With r²SCAN+SOC, we obtain for the point defect Y_{W} in alpha-WP₂ (substituted fraction x = 1/12) a substitution energy of 0.03 eV. Calculations on the point defect Te_{Se} in LaPd₄Se₂ [P4₂/mnm] (substituted fraction x = 1/8) with DFT-PBEsol yield a substitution energy of 0.13 eV. Calculations on Sn substituting for Te in PtTe [R-3m] (1 in 14) with rVV10 (remark: doubtful) yield a substitution energy of 0.10 eV. Calculations on Pd substituting for Cu (next to 4 Ag and 8 Al) in AgCu3Al12 [Fmmm] (1 in 6) with DFT (r2SCAN) yield a substitution energy of -1.34 eV.